We ran an optimally tuned hybrid (PBE-based) on monoclinic Li5GaGe2O8 [P2_1] and found that its tuned short-range exact-exchange mixing parameter is 33.2 % and its WF spread Ω for the orbital used to tune the hybrid is 0.89 Å².
When monoclinic Cd3Te2Cl2 [C2/c] is calculated with r2SCAN+rVV10, the density is 5.23 g/cc, the decomposition energy (negative if stable) is 30 meV atom⁻¹ and the cohesive energy (E_coh) is 2.52 eV atom⁻¹.
When tetragonal Cu2BeSiTe4 [I-42m] is calculated with HSEsol, the theoretical E_gap is 0.9 eV.
We ran r2SCAN+rVV10 on orthorhombic indium monosulfide and found that its bulk elastic modulus is 34 GPa.
When ScSbO3 [R-3] is calculated with r²SCAN, the magnetic moment per atom is 0.0 μB/atom.
We ran r²SCAN on monoclinic Pd7Te3 [C2/m] and found that its bulk elastic modulus is 108 GPa.
When SnGeO4 [Pbcn] (gap: HSE06, wavelength: 589, thickness: 500) is calculated with r²SCAN, the theoretical Kane energy parameter of the lowest vertical band-to-band transition is 1.80 eV.
We ran r²SCAN on L10 NiCu [P4/mmm] and found that its density is 9.32 g/cc, its decomposition energy (negative if stable) is 80 meV atom⁻¹, its cohesive energy (E_coh) is 4.19 eV atom⁻¹ and its total DOS at the Fermi energy is 0.92 per eV per atom.
When rhombohedral La2Mn2Ni15 [R-3m] is calculated with r²SCAN, the shear modulus μ is 73 GPa and the modulus of elasticity is 188 GPa.
We ran PBEsol on cubic Ti3VC3N [I4_132] and found that its magnetic moment per atom is 0.0 μB/atom.
We ran r2SCAN+U on orthorhombic Mn2TiO5 [Cmcm] and found that its density is 4.25 g/cc and its decomposition energy (negative if stable) is 60 meV atom⁻¹.
When triclinic Hf4Zr16O37S [P1] is calculated with r²SCAN, the density is 6.48 g/cc, the decomposition energy (negative if stable) is 80 meV atom⁻¹ and the cohesive energy (E_coh) is 7.45 eV atom⁻¹.